Formula; Symmetry; Theory; Result
La2PtAuZn4; No. 38; r2SCAN; "minimum Zn–Zn interatomic distance 2.60 Å; Pt–Zn nearest-neighbor distance 2.72 Å; Au–Zn nearest-neighbor distance 2.75 Å; La–Pt nearest-neighbor distance 2.89 Å; La–Au nearest-neighbor distance 2.96 Å"
Y3PdSn2; No. 62; r2SCAN; "Pd–Sn nearest-neighbor distance 2.75 Å; Y–Pd nearest-neighbor distance 2.96 Å"
TiF3; C2/c; r2SCAN+U; Ti–F nearest-neighbor distance 1.93 Å
Ca2Cu4GeP3; P-4m2; r2SCAN; "Cu–P nearest-neighbor distance 2.28 Å; Cu–Ge nearest-neighbor distance 2.44 Å; Ca–P nearest-neighbor distance 3.01 Å"
Ti3Ru2; P4/mmm; r2SCAN; "Ti–Ru nearest-neighbor distance 2.64 Å; minimum Ti–Ti interatomic distance 2.84 Å"
Ti5Zn2Al; No. 139; r2SCAN; "Ti–Zn nearest-neighbor distance 2.79 Å; Ti–Al nearest-neighbor distance 2.83 Å"
NbB; No. 62; r2SCAN; "minimum B–B interatomic distance 1.89 Å; Nb–B nearest-neighbor distance 2.40 Å"
Zr3Mn3Ge2Si; No. 189; r2SCAN; "Mn–Si nearest-neighbor distance 2.49 Å; Mn–Ge nearest-neighbor distance 2.64 Å; Zr–Si nearest-neighbor distance 2.78 Å"
CuNiF4; No. 65; r2SCAN+U; "Cu–F nearest-neighbor distance 1.91 Å; Ni–F nearest-neighbor distance 1.96 Å"
Ba2AgGa7; No. 115; r2SCAN; "minimum Ga–Ga interatomic distance 2.65 Å; Ag–Ga nearest-neighbor distance 2.67 Å; Ba–Ga nearest-neighbor distance 3.46 Å"
BaSrOTe; No. 129; r2SCAN+rVV10; "Ba–O nearest-neighbor distance 2.48 Å; Sr–O nearest-neighbor distance 2.55 Å; Ba–Te nearest-neighbor distance 3.46 Å"
AgF; No. 193; r2SCAN; Ag–F nearest-neighbor distance 2.27 Å